First-principles data

PBEsol+DMFT gives IrRu [Pmma] a maximum dynamically screened moment of a d shell in the paramagnetic state of 0.118 Bohr magnetons, a highest instantaneous on-site magnetic moment of the d electrons of 1.579 Bohr magnetons and a quasiparticle mass enhancement of 1.110.

PBEsol+DMFT gives Ir2FeTa [I-4m2, no. 119] (remark: not the ground state) a maximum dynamically screened moment of a d shell in the paramagnetic state of 1.509 Bohr magnetons, a highest instantaneous on-site magnetic moment of the d electrons of 2.252 Bohr magnetons and a quasiparticle mass enhancement of 2.306.

PBEsol+DMFT gives VSe2 [R3m] (at 3 GPa) a maximum dynamically screened moment of a d shell in the paramagnetic state of 0.541 Bohr magnetons, a highest instantaneous on-site magnetic moment of the d electrons of 1.865 Bohr magnetons and a quasiparticle mass enhancement of 1.553.

PBEsol+DMFT predicts that WV [Cmmm, no. 65] has a maximum dynamically screened moment of a d shell in the paramagnetic state of 0.213 Bohr magnetons, a highest instantaneous on-site magnetic moment of the d electrons of 1.842 Bohr magnetons and a quasiparticle mass enhancement of 1.204.

PBEsol+DMFT predicts that Pd2HfMg [Fm-3m, no. 225] ((111)-plane biaxial strain: +3%) has a maximum dynamically screened moment of a d shell in the paramagnetic state of 0.019 Bohr magnetons, a highest instantaneous on-site magnetic moment of the d electrons of 0.711 Bohr magnetons and a quasiparticle mass enhancement of 1.007.

PBEsol+DMFT predicts that SrTiNiAs2 [I-4m2] has a maximum dynamically screened moment of a d shell in the paramagnetic state of 0.073 Bohr magnetons, a highest instantaneous on-site magnetic moment of the d electrons of 1.616 Bohr magnetons and a quasiparticle mass enhancement of 1.321.

PBEsol+DMFT gives CaNi2PdZn2 [P-3m1] a maximum dynamically screened moment of a d shell in the paramagnetic state of 0.043 Bohr magnetons, a highest instantaneous on-site magnetic moment of the d electrons of 0.863 Bohr magnetons and a quasiparticle mass enhancement of 1.163.

PBEsol+DMFT gives V4CN3 [Cmm2, no. 35] (with the lattice vectors of Ta4CN3) a maximum dynamically screened moment of a d shell in the paramagnetic state of 0.279 Bohr magnetons, a highest instantaneous on-site magnetic moment of the d electrons of 1.764 Bohr magnetons and a quasiparticle mass enhancement of 1.387.